First-principles data

When Se on C's site in 4H-SiC [P63mc] (4H polytype, hexagonal (h) C site, neutral, 1e20 defects/cm³, averaged over directions) is calculated with PBEsol (partly with r2SCAN force constants) + T-matrix and Boltzmann transport (remark: the same calculation in r2SCAN missed its lab check; from a small supercell, whose images affect the defect strongly), the decrease in the lattice contribution to the thermal conductivity at 300 K is 64 % and the defect-induced thermal resistivity at 300 K is 4.1 m K/kW.